Simulation summary

DFT (r2SCAN) gives tetragonal Mn₄ScAs₂ (P4₂/mnm) a plasma frequency of 1.72 eV, a rms Fermi velocity of 2.02 ×10⁵ m/s, a resistivity times mean free path of 36.5 ×10⁻¹⁶ Ω m², a lowest plasma frequency of 1.35 eV, a highest plasma frequency of 1.87 eV and a resistivity times mean free path along best axis of 30.9 ×10⁻¹⁶ Ω m². DFT (r2SCAN) predicts that tetragonal GaMg₄Ba₂Ge₃ (P-4m2) has a plasma frequency of 3.37 eV, a rms Fermi velocity of 4.99 ×10⁵ m/s, a resistivity times mean free path of 25.4 ×10⁻¹⁶ Ω m², a lowest plasma frequency of 1.22 eV, a highest plasma frequency of 4.03 eV and a resistivity times mean free path along best axis of 18.5 ×10⁻¹⁶ Ω m². DFT (r2SCAN) gives cubic GaZnSrBa (F-43m) a plasma frequency of 4.34 eV, a rms Fermi velocity of 5.01 ×10⁵ m/s and a resistivity times mean free path of 15.5 ×10⁻¹⁶ Ω m². DFT (r2SCAN) predicts that tetragonal Mn₄MoTi₅ (P4/mmm) has a plasma frequency of 3.56 eV, a rms Fermi velocity of 2.50 ×10⁵ m/s, a resistivity times mean free path of 10.6 ×10⁻¹⁶ Ω m², a lowest plasma frequency of 0.98 eV, a highest plasma frequency of 4.31 eV and a resistivity times mean free path along best axis of 7.28 ×10⁻¹⁶ Ω m². DFT (r2SCAN) predicts that orthorhombic In₂Au₈Cu (Immm) has a plasma frequency of 7.16 eV, a rms Fermi velocity of 10.7 ×10⁵ m/s, a resistivity times mean free path of 10.6 ×10⁻¹⁶ Ω m², a lowest plasma frequency of 6.76 eV, a highest plasma frequency of 7.57 eV and a resistivity times mean free path along best axis of 10.0 ×10⁻¹⁶ Ω m². DFT (r2SCAN) gives tetragonal Cd₃Ca₅ (P4/mmm) a plasma frequency of 4.74 eV, a rms Fermi velocity of 5.89 ×10⁵ m/s, a resistivity times mean free path of 14.4 ×10⁻¹⁶ Ω m², a lowest plasma frequency of 4.65 eV, a highest plasma frequency of 4.79 eV and a resistivity times mean free path along best axis of 14.2 ×10⁻¹⁶ Ω m². r2SCAN+rVV10 predicts that tetragonal BiAu₂Y₂ (P4/mbm) has a plasma frequency of 4.09 eV, a rms Fermi velocity of 5.80 ×10⁵ m/s, a resistivity times mean free path of 18.1 ×10⁻¹⁶ Ω m², a lowest plasma frequency of 3.15 eV, a highest plasma frequency of 5.51 eV and a resistivity times mean free path along best axis of 9.69 ×10⁻¹⁶ Ω m². DFT (r2SCAN) gives tetragonal Rh₂YGeSi (I4mm) a plasma frequency of 4.19 eV, a rms Fermi velocity of 4.80 ×10⁵ m/s, a resistivity times mean free path of 15.8 ×10⁻¹⁶ Ω m², a lowest plasma frequency of 3.58 eV, a highest plasma frequency of 5.19 eV and a resistivity times mean free path along best axis of 11.2 ×10⁻¹⁶ Ω m². DFT (r2SCAN) predicts that rhombohedral Pt₄Ti₃ (R-3) has a plasma frequency of 2.35 eV, a rms Fermi velocity of 2.29 ×10⁵ m/s, a resistivity times mean free path of 21.6 ×10⁻¹⁶ Ω m², a lowest plasma frequency of 2.10 eV, a highest plasma frequency of 2.79 eV and a resistivity times mean free path along best axis of 16.0 ×10⁻¹⁶ Ω m². DFT (r2SCAN) predicts that Ca4Cu2Al3 (C2/m) has a plasma frequency of 3.38 eV, a rms Fermi velocity of 4.83 ×10⁵ m/s, a resistivity times mean free path of 23.0 ×10⁻¹⁶ Ω m², a lowest plasma frequency of 2.81 eV, a highest plasma frequency of 4.06 eV and a resistivity times mean free path along best axis of 18.8 ×10⁻¹⁶ Ω m². DFT (r2SCAN) predicts that NiCu2Al3 (P4/mmm) has a plasma frequency of 6.17 eV, a rms Fermi velocity of 9.55 ×10⁵ m/s, a resistivity times mean free path of 12.9 ×10⁻¹⁶ Ω m², a lowest plasma frequency of 5.99 eV, a highest plasma frequency of 6.26 eV and a resistivity times mean free path along best axis of 12.5 ×10⁻¹⁶ Ω m². DFT (r2SCAN) gives triclinic Sn₂Pd₁₃ (P-1) a plasma frequency of 3.94 eV, a rms Fermi velocity of 3.48 ×10⁵ m/s, a resistivity times mean free path of 13.0 ×10⁻¹⁶ Ω m², a lowest plasma frequency of 3.64 eV, a highest plasma frequency of 4.44 eV and a resistivity times mean free path along best axis of 10.3 ×10⁻¹⁶ Ω m². DFT (r2SCAN) gives monoclinic Li₂K₃F₇ (P2/m) a plasma frequency of 1.32 eV, a rms Fermi velocity of 1.52 ×10⁵ m/s, a resistivity times mean free path of 48.9 ×10⁻¹⁶ Ω m², a lowest plasma frequency of 0.02 eV, a highest plasma frequency of 1.64 eV and a resistivity times mean free path along best axis of 32.1 ×10⁻¹⁶ Ω m². DFT (r2SCAN) gives Ba2PtZn6Al (R-3m) a plasma frequency of 2.87 eV, a rms Fermi velocity of 4.26 ×10⁵ m/s, a resistivity times mean free path of 26.9 ×10⁻¹⁶ Ω m², a lowest plasma frequency of 2.84 eV, a highest plasma frequency of 2.92 eV and a resistivity times mean free path along best axis of 26.8 ×10⁻¹⁶ Ω m². DFT (r2SCAN) predicts that LaPd2PtSi (I4mm) has a plasma frequency of 3.91 eV, a rms Fermi velocity of 4.58 ×10⁵ m/s, a resistivity times mean free path of 15.6 ×10⁻¹⁶ Ω m², a lowest plasma frequency of 3.52 eV, a highest plasma frequency of 4.60 eV and a resistivity times mean free path along best axis of 12.6 ×10⁻¹⁶ Ω m². DFT (r2SCAN) gives Rh2MnAl (P4/mmm) a plasma frequency of 4.29 eV, a rms Fermi velocity of 4.76 ×10⁵ m/s, a resistivity times mean free path of 13.8 ×10⁻¹⁶ Ω m², a lowest plasma frequency of 4.09 eV, a highest plasma frequency of 4.66 eV and a resistivity times mean free path along best axis of 12.1 ×10⁻¹⁶ Ω m².